Formula, System, Theory, Remark, Phonon thermal conductivity at 300 K and a defect density of 1 × 10¹⁷ cm⁻³ [W/mK], κ_L at 300 K with 1 × 10¹⁸ defects/cm³ [W/mK], Lattice heat conductivity for 1 × 10¹⁹ defects per cubic centimeter at 300 K [W/mK], Lattice heat conductivity for 1 × 10²⁰ defects per cubic centimetre at 300 K [W/mK], Lattice thermal conductivity at 300 K for a defect concentration of 1 × 10²¹ cm⁻³ [W/mK]
4H-SiC, "substitutional Fe on the Si site (FeSi), 4H, Si(h) site, charge state +2, 2 unpaired electrons, free-carrier scattering neglected, directionally averaged", r2SCAN + T-matrix and Boltzmann transport, this method missed its lab check on dopants that give free carriers; the defect's scattering is probably a little low; leaves out scattering by the defect's spin or reorientation, 428, 421, 371, 230, 103